[ωB97M-V//ωB97X-D3(BJ)] the gas-phase dissociation ZnEt(NHtBu)⁺ → Zn(NHtBu)⁺ + C2H5 (remark: not checked against measurements): ΔE of dissociation at 0 K = 2.81 eV
[rev-vdW-DF2] CH2CHCH2* → CH2CCH2* + H* step on the Si-terminated IrSi(011) slab (axes b < a < c): C-H bond length in the transition state (breaking bond) = 1.66 Å, magnitude of the TS imaginary frequency with the slab atoms held fixed = 1088 cm^-1, Bader charge on the adsorbate in the transition state (net) = -0.93 e, ΔZPE‡ (forward) = -0.18 eV
[HSE06 on r2SCAN geometries] a-InGaZnO4 (cooling rate 270 K/ps), Ga atom (bonded to 4 O; 2.85 Å from the defect) at an O vacancy holding two H (charge +2; as one H on metal and a hydroxyl; the missing O was bonded to 2 Ga and 1 Zn; nearest metals Ga at 1.8 Å, Zn at 1.9 Å, Ga at 2.4 Å, In at 2.8 Å and Zn at 3.6 Å) (remark: such values missed their lab check; a learned potential made the glass; includes a lasting rearrangement of the glass): NQCC C_Q for Ga-71 = 15.3 MHz
[transition-state theory on CCSD(T)//PBE0-D3(BJ) with Lindemann falloff] gas-phase reaction CH3NC(CH3)NCH2 → CH3NCCH2 + CH2NH (remark: the same calculation in ωB97M-V missed its lab check on main-group rates): log10(k/s⁻¹) at 300 °C and 100 Pa N2 = -14.9
[PBEsol ΔSCF on r2SCAN+rVV10 geometries] HfO2(-111) (monoclinic, clean surface), Hf atom (in C9H24HfN3; bonded to 3 N, and to 3 O of the surface) of the adsorbed product of the step Hf(NEtMe)4 → Hf(NEtMe)3* + NEtMe*, areal coverage of 0.76 per square nanometer (remark: not checked against measurements; the product may have lower forms; less sure for a transition metal in a compound): Hf 4f7/2 binding energy shift relative to Hf bonded to 4 N in gas-phase Hf(NEtMe)4 = 1.00 eV
[scalar-relativistic ωB97M-V] pair of neutral N and Rb atoms in vacuum, lowest-energy state found, classical scattering from the repulsive branch, as a function of c.m. collision energy (remark: not checked against measurements): diffusion cross section at 100 eV = 2.58 Å², diffusion cross section at 300 eV = 1.52 Å², diffusion cross section at 1000 eV = 0.703 Å², diffusion cross section at 3000 eV = 0.307 Å²
[DFT (r2SCAN)] interstitial B in an Mo(110)-electroded amorphous SiO2 stack with an areal O excess of 1.8 nm⁻², at interface 1, 1.7 Å away from the last atomic plane of the electrode, 8.9×10¹³ cm⁻² (remark: one site in one model; includes a wider rearrangement of the stack; another form of the defect shifts it differently; only its sign was checked against measurements): ΔSBH for electrons (positive = increase in effective work function) = -0.27 eV
[harmonic transition-state theory on RPBE//rev-vdW-DF2] Hf(HCl)(NH2)Cl3* dissociation into Hf(NH2)Cl3* and HCl* on the Hf/N-terminated HfN(100) surface (remark: the program warned about an electronic state; freeing the products takes more than this barrier; a reactant or product has no intact minimum): log₁₀ of the forward rate constant k_f (s⁻¹) at 200 °C = 12.1, log₁₀ of the forward rate constant k_f (s⁻¹) at 300 °C = 12.2, log₁₀ of the forward rate constant k_f (s⁻¹) at 400 °C = 12.2
[ωB97M-V//ωB97X-D3(BJ)] the gas-phase dissociative ionization e⁻ + LaF3 → LaF2⁺ + F + 2 e⁻ (remark: not checked against measurements): thermodynamic energy threshold E_thr at 0 K = 12.29 eV
[HSE06 on r2SCAN geometries] a-In–Ga–Zn–O with cation ratio In:Ga:Zn = 2:2:1, O atom (bonded to 2 In and 1 Ga; 3.88 Å from the defect) at interstitial H (charge -1; as H on metal; nearest metals Zn at 1.8 Å, In at 1.8 Å, Ga at 2.5 Å, Ga at 3.1 Å and In at 3.2 Å) (remark: such values missed their lab check; a learned potential made the glass; usually not the lowest form at this charge): nuclear quadrupole coupling constant C_Q of ¹⁷O = 5.19 MHz
[scalar-relativistic Hartree-Fock] pair of neutral Zn and Xe atoms in vacuum, zero of energy at infinitely separated atoms, lowest electronic state obtained (remark: not checked against measurements): energy relative to the separated atoms at R = 1.3 Å = 53.22 eV, energy relative to the separated atoms at R = 1.4 Å = 37.19 eV, energy relative to the separated atoms at R = 1.5 Å = 26.41 eV, energy relative to the separated atoms at R = 1.6 Å = 19.01 eV, energy relative to the separated atoms at R = 1.8 Å = 10.25 eV, energy relative to the separated atoms at R = 2 Å = 5.852 eV
[r2SCAN on r2SCAN+rVV10 geometries] clean Cu(111), I atom (bonded to Zr, and to 3 Cu of the surface; one of 2 alike) of intact adsorbed ZrI4, areal coverage of 1.14 per square nanometer: Bader charge on I in the ground state = -0.45 e, Bader charge of I with the core hole (hole charge included) = -0.02 e, adsorbate Bader electron gain in the core-hole state (overstates charge transfer) = 0.73
[ωB97M-V//r2SCAN+rVV10] a-Al2O3 with 7.2 F/nm², reaction Al* + 3 F* + 2 CO(g) → Al vacancy + AlF3(CO)2(g) at a top Al atom (originally bonded to 2 O and 2 F), 1.11 nm^2 surface supercell (remark: not checked against measurements; one patch of a glass that a learned potential made; the surface is metastable, as it has a lower form): overall reaction energy per removed atom = 2.19 eV
[optB88-vdW//rev-vdW-DF2] *AlCl2F → *AlCl2 + *F on the Al/Ir-terminated IrAl(110) facet (remark: this method puts whole depositions too far uphill): reaction energy for separately adsorbed reactants and products = 0.70 eV
[DFT (r2SCAN)] amorphous In-Ga-Zn oxide (In:Ga:Zn = 3:1:2), O atom (bonded to 1 In, 1 Ga and 1 Zn; 3.22 Å from the defect) at interstitial H (charge -1; as a hydroxyl; nearest metals Ga at 2.3 Å, In at 2.7 Å, In at 2.7 Å, Zn at 3.1 Å and In at 3.2 Å) (remark: such values missed their lab check; a learned potential made the glass; metals trap two of the electrons, and in HSE06 such forms are almost never as stable as charge +1; includes a lasting rearrangement of the glass): nuclear quadrupole coupling constant C_Q of ¹⁷O = 3.36 MHz, EFG asymmetry parameter η = 0.62
[hybrid DFT (HSE06)] ZrO2 (Pca21), Be at the Zr position (BeZr) (remark: this charge state isn't settled): distance between Be and its nearest neighbor O in the 0 charge state = 1.63 Å, beryllium displacement from the lattice site in the 0 charge state = 0.83 Å, distance between Be and its nearest neighbor O in the -2 charge state = 1.55 Å, beryllium displacement from the lattice site in the -2 charge state = 1.08 Å
[HSE06 ΔSCF on r2SCAN+rVV10 geometries] SiO2 (amorphous, 4.1 surface OH per nm²), N atom (in a molecule with no bond to the surface; bonded to H, C and Si; accepting an H bond from O) of intact adsorbed SiH2(NHtBu)2, areal coverage of 0.69 per square nanometer (remark: its lab check passed, but had no case like this; one small patch, and a learned potential made the glass; the surface is metastable, as it has a lower form): N 1s core-level binding energy (CLBE, from the surface's pre-adsorption vacuum level, aligned to one measured peak) = 404.00 eV
[transition-state theory on optB88-vdW//r2SCAN+rVV10] clean W(110), reaction ZrCp(NMe2)3 → C11H22N3Zr* + H* (by C-H scission; ZrCp(NMe2)3 = (cyclopentadienyl)tris(dimethylamido)zirconium) at a full inhibitor layer of aniline (bound by aniline → C6H6N* + ½ H2; 2.0 per nm²), 1.48 nm² periodic slab, gas held at 10 Pa (remark: not checked against measurements; assumes that the H is carried off; its electronic state is in doubt; with estimated vibrations): log₁₀ of the net reaction rate per surface site (s⁻¹) at 150 °C, side reactions ignored = -0.1, log₁₀ of the net reaction rate per surface site (s⁻¹) at 250 °C, side reactions ignored = -1.4, log₁₀ of the net reaction rate per surface site (s⁻¹) at 350 °C, side reactions ignored = -2.3
[ωB97M-V//ωB97X-D3(BJ)] AlFCl⁻(g) → AlCl⁻(g) + F(g) (remark: not checked against measurements): ΔE of dissociation at 0 K = 6.70 eV
[scalar-relativistic MP2] pair of neutral K and Hg atoms in vacuum, zero of energy at infinitely separated atoms, lowest electronic state obtained (remark: not checked against measurements; less sure, as one determinant describes the pair poorly): energy relative to the separated atoms at R = 0.5 Å = 2104.1 eV
[r2SCAN+rVV10] a free-standing (110) film of 3 cation layers cut from polar orthorhombic (Pca21) Hf0.5Zr0.5O2, polar axis c, Hf and Zr in alternate planes, bare (remark: not checked against measurements; it may have no barrier to the lower form; only metastable): interlayer separation Δz between cation planes 1 and 2 (plane 1 on the higher-vacuum-level side) = 1.997 Å, interlayer separation Δz between cation planes 2 and 3 (plane 1 on the higher-vacuum-level side) = 1.403 Å
[LC-ωPBE-D3(BJ)/SMD//B3LYP-D4 with no outer waters] the aqueous equilibrium [AuCl(H2O)3]²⁺ + Cl⁻ ⇌ [AuCl2(H2O)2]⁺ + H2O (remark: the same calculation in ωB97M-V/SMD missed its lab check; the method's mean absolute error on like measurements is 8.8 log units): log10 of the association constant at 25 °C = 25.5
[DFT (r2SCAN)] added Sb atom in a-SiO2, charge +3 e, most stable site in each amorphous cell, cell-averaged (remark: this method missed its lab check; a learned potential made the glass): shortest interatomic distance from Sb = 1.95 Å
[ωB97M-V//ωB97X-D3(BJ)] gas-phase dissociative ionization e⁻ + HNEt2 → NEt2 + H⁺ + 2 e⁻, parent molecule: diethylamine: thermodynamic energy threshold E_thr at 0 K = 17.38 eV
[LAK on r2SCAN geometries] a-In–Ga–Zn–O with cation ratio In:Ga:Zn = 1:2:1, Zn atom (bonded to 4 O; to 5 O without the defect; 2.51 Å from the defect) at an O vacancy holding one H (charge -1; as H on metal; the missing O was bonded to 1 In, 2 Ga and 1 Zn; nearest metals Ga at 1.8 Å, In at 2.0 Å, In at 2.2 Å, Zn at 2.5 Å and In at 3.2 Å) (remark: such values missed their lab check; a learned potential made the glass; the structure isn't a minimum in HSE06; metals trap two of the electrons, and in HSE06 such forms are almost never as stable as charge +1): ⁶⁷Zn NMR quadrupolar coupling parameter C_Q = 21.1 MHz
[RPBE//rev-vdW-DF2] an adlayer of SiH on Si-terminated NbSi2(10-12), 1.53 nm² cell (remark: not checked against measurements; the surface itself rearranges): adlayer formation energy per adsorbate at 11.7/nm², with gaseous SiH4 and H2 as reference states = 0.00 eV, adlayer formation energy per adsorbate at 13.7/nm², with gaseous SiH4 and H2 as reference states = 0.14 eV, adlayer formation energy per adsorbate at 14.3/nm², with gaseous SiH4 and H2 as reference states = 0.20 eV
[r2SCAN ΔSCF on r2SCAN+rVV10 geometries] CoSi2(111) (bare, Si-Co-Si termination), surface Si atom (bonded to 3 Co and Si, and to Mo of the adsorbate; level with the adsorbate-free surface's top heavy atom; one of 2 alike) beside reacted Mo(CO)6 (split into C5MoO5 (on Co and Si) and CO (on Co)), areal coverage of 0.91 per square nanometer (remark: its lab check passed, but had no case like this; other products may be lower): BE(Si 2p3/2) relative to the Fermi edge with single-line experimental calibration = 98.84 eV, Si 2p3/2 chemical shift referenced to the substrate's own Si 2p3/2 line = -0.55 eV, ΔBE_initial(Si 2p3/2) vs. substrate peak = -0.27 eV, final-state contribution to the Si 2p3/2 core-level shift relative to the substrate peak = -0.28 eV
[DFT (r2SCAN)] a-In–Ga–Zn–O with cation ratio In:Ga:Zn = 1:1:4, Zn atom (bonded to 4 O; 2.55 Å from the defect) at an O vacancy holding two H (charge +2; as one H on metal and a hydroxyl; the missing O was bonded to 1 Ga and 2 Zn; nearest metals Ga at 1.8 Å, Zn at 1.9 Å, Zn at 2.9 Å, Ga at 3.3 Å and Zn at 3.4 Å) (remark: such values missed their lab check; a learned potential made the glass; the sign means little, as η is near 1): ⁶⁷Zn NMR quadrupolar coupling parameter C_Q = -17.5 MHz, EFG asymmetry parameter η = 0.91
[scalar-relativistic MP2] an isolated pair of neutral Be and Ta atoms, lowest electronic state found, head-on collision, by centre-of-mass energy (remark: not checked against measurements; lacks spin-orbit coupling, which matters here): minimum internuclear distance at a collision energy of 1 eV = 1.764 Å, minimum internuclear distance at a collision energy of 3 eV = 1.572 Å, minimum internuclear distance at a collision energy of 10 eV = 1.295 Å, minimum internuclear distance at a collision energy of 30 eV = 1.037 Å, minimum internuclear distance at a collision energy of 100 eV = 0.789 Å
[ωB97M-V//PBE0-D3(BJ)] gas-phase reaction SiMe(NMe2)3 → SiHMe(NMe2)2 + MeN=CH2 (remark: not checked against measurements): reaction enthalpy at 298 K = 165.4 kJ/mol, Δ_rG (298 K, 1 bar) = 111 kJ/mol, Δ_rG (500 K, 1 bar) = 72 kJ/mol, Δ_rG (700 K, 1 bar) = 34 kJ/mol
[harmonic transition-state theory on RPBE//rev-vdW-DF2] splitting of chemisorbed CNH into adsorbed CN and a hydrogen adatom on Si-terminated MoSi2(112) with the tetragonal structure: log₁₀ of the forward rate constant k_f (s⁻¹) at 200 °C = 6.9, log₁₀ of the forward rate constant k_f (s⁻¹) at 300 °C = 8.3, log₁₀ of the forward rate constant k_f (s⁻¹) at 400 °C = 9.2, log10 of the reverse rate coefficient in s⁻¹ per surface site at 300 °C, for unit coverages of the reacting species = -0.3
[DD-PBE0 + transition-state theory with r2SCAN prefactors] interstitial H in amorphous In-Ga oxide (In:Ga = 2:1), 180-atom sample no. 6 (remark: a learned potential made the glass; the activation energy is too high, to judge by measurements): E_a of defect diffusion in charge state +1, 100–400 °C = 1.43 eV, log10 of the pre-exponential factor of the diffusion coefficient in cm²/s, q = +1, from 100 to 400 °C = -1.1